DFT results

Calculations on gas-phase CH$_2$F$_2$ fragmenting into CH$_2$F and atomic fluorine with B2GP-PLYP-D3(BJ)//ωB97X-D3(BJ) (remark: not checked against measurements) yield a D_0 of 5.00 eV.
Calculations on the gas-phase dissociation SiEt2 → SiEt + C2H5 with CCSD(T)//ωB97X-D3(BJ) (remark: not checked against measurements) yield a D_0 of 2.99 eV.
Calculations on the gas-phase dissociation GaMe2(hfac) → GaMe(hfac) + CH3 (hfac: hexafluoroacetylacetonato) with r2SCAN-D4//ωB97X-D3(BJ) (remark: not checked against measurements) yield a D_0 of 2.76 eV.
Calculations on the gas-phase dissociation MoOCl(NMe2) → MoO(NMe2) + Cl with PBE0-D3(BJ)//ωB97X-D3(BJ) (remark: not checked against measurements; a ground state's spin is unsure) yield a D_0 of 4.42 eV.
Calculations on the gas-phase dissociation phenol → OPh + H with CCSD(T)//ωB97X-D3(BJ) (remark: not checked against measurements) yield a D_0 of 3.73 eV.
Calculations on the gas-phase dissociation GeMe(NH2)2 → Ge(NH2)2 + CH3 with PBE0-D3(BJ)//ωB97X-D3(BJ) (remark: not checked against measurements) yield a D_0 of 1.10 eV.
Calculations on the gas-phase dissociation MoCl3(NEtMe) → MoCl3 + NEtMe with B2GP-PLYP-D3(BJ)//ωB97X-D3(BJ) (remark: not checked against measurements) yield a D_0 of 3.13 eV.
Calculations on the gas-phase dissociation Si(NEt2) → Si + NEt2 with ωB97M-V//ωB97X-D3(BJ) (remark: not checked against measurements) yield a D_0 of 3.88 eV.
With r2SCAN-D4//ωB97X-D3(BJ), we obtain for the gas-phase dissociation WCpH → WH + Cp (remark: not checked against measurements) a D_0 of 3.86 eV.
With PBE0-D3(BJ)//ωB97X-D3(BJ), we obtain for the gas-phase dissociation Si(NMe2)3(NEtMe) → Si(NMe2)2(NEtMe) + NMe2 (remark: not checked against measurements) a D_0 of 4.01 eV.
With PBE0-D3(BJ)//ωB97X-D3(BJ), we obtain for the gas-phase dissociation BCl(AsH3) → B(AsH3) + Cl (remark: not checked against measurements; the neutral has a lower form) a D_0 of 4.87 eV.
Calculations on the gas-phase dissociation BH(OMe)2 → B(OMe)2 + H with PBE0-D3(BJ)//ωB97X-D3(BJ) (remark: not checked against measurements) yield a D_0 of 4.36 eV.
With B2GP-PLYP-D3(BJ)//ωB97X-D3(BJ), we obtain for the gas-phase dissociation SiH2(OSiMe3) → SiH2 + OSiMe3 (remark: not checked against measurements) a D_0 of 4.65 eV.
With r2SCAN-D4//ωB97X-D3(BJ), we obtain for gas-phase WHF fragmenting into WH and atomic fluorine (remark: not checked against measurements) a D_0 of 5.67 eV.
Calculations on gas-phase SF$_6$ fragmenting into SF$_5$ and atomic fluorine with ωB97M-V//ωB97X-D3(BJ) (remark: not checked against measurements) yield a D_0 of 4.37 eV.
With CCSD(T)//ωB97X-D3(BJ), we obtain for gas-phase SiH(OH) fragmenting into Si(OH) and atomic hydrogen (remark: not checked against measurements) a D_0 of 3.15 eV.
Calculations on the gas-phase dissociation Ga(acac) → Ga + acac (acac: acetylacetonato) with ωB97M-V//ωB97X-D3(BJ) (remark: not checked against measurements) yield a D_0 of 4.29 eV.
With B2GP-PLYP-D3(BJ)//ωB97X-D3(BJ), we obtain for gas-phase CI$_2$ fragmenting into CI and atomic iodine (remark: not checked against measurements) a D_0 of 2.08 eV.
Calculations on bond breaking in a free SiH molecule to give neutral Si and H atoms with r2SCAN-D4//ωB97X-D3(BJ) (remark: not checked against measurements) yield a D_0 of 3.00 eV.
With PBE0-D3(BJ)//ωB97X-D3(BJ), we obtain for the gas-phase dissociation ZnI → Zn + I (remark: not checked against measurements) a D_0 of 1.21 eV.
With ωB97M-V//ωB97X-D3(BJ), we obtain for the gas-phase dissociation BH3(py) → BH3 + pyridine (py: pyridine) (remark: not checked against measurements) a D_0 of 1.34 eV.
Calculations on the gas-phase dissociation Mo(iPrCp)H → MoH + iPrCp with ωB97M-V//ωB97X-D3(BJ) (remark: not checked against measurements; a ground state's spin is unsure) yield a D_0 of 3.12 eV.
Calculations on the gas-phase dissociation SiPh(OMe)3 → Si(OMe)3 + Ph with PBE0-D3(BJ)//ωB97X-D3(BJ) (remark: not checked against measurements) yield a D_0 of 4.41 eV.
With ωB97M-V//ωB97X-D3(BJ), we obtain for gas-phase TiCl$_3$(OAc) fragmenting into TiCl$_2$(OAc) and atomic chlorine (remark: not checked against measurements) a D_0 of 3.03 eV.
With r2SCAN-D4//ωB97X-D3(BJ), we obtain for the dissociation of gaseous Co(CO)(NO)(PF$_3$) into Co(CO)(PF$_3$) and NO (remark: not checked against measurements; the double hybrid and the other functionals disagree) a D_0 of 2.67 eV.
With B2GP-PLYP-D3(BJ)//ωB97X-D3(BJ), we obtain for gas-phase TaCl$_3$Br$_2$ fragmenting into TaCl$_3$Br and atomic bromine (remark: not checked against measurements) a D_0 of 3.10 eV.
With r2SCAN-D4//ωB97X-D3(BJ), we obtain for the gas-phase dissociation Al(EtCp)Me → Al(EtCp) + CH3 (remark: not checked against measurements) a D_0 of 1.15 eV.
With B2GP-PLYP-D3(BJ)//ωB97X-D3(BJ), we obtain for the gas-phase dissociation RhCp(CO) → Rh(CO) + Cp (remark: not checked against measurements; a ground state's spin is unsure) a D_0 of 3.18 eV.
Calculations on bond breaking in a free AsCl molecule to give neutral As and Cl atoms with PBE0-D3(BJ)//ωB97X-D3(BJ) (remark: not checked against measurements) yield a D_0 of 3.23 eV.
Calculations on the gas-phase dissociation W(iPr)Cl5 → WCl5 + iPr with B2GP-PLYP-D3(BJ)//ωB97X-D3(BJ) (remark: not checked against measurements) yield a D_0 of 1.03 eV.
Calculations on the gas-phase dissociation HiPr-amd → iPr-amd + H (parent molecule: N,N'-diisopropylacetamidine) with B2GP-PLYP-D3(BJ)//ωB97X-D3(BJ) (remark: not checked against measurements) yield a D_0 of 4.10 eV.
Calculations on the gas-phase dissociation VCl3(NHMe) → VCl3 + NHMe with ωB97M-V//ωB97X-D3(BJ) (remark: not checked against measurements) yield a D_0 of 2.66 eV.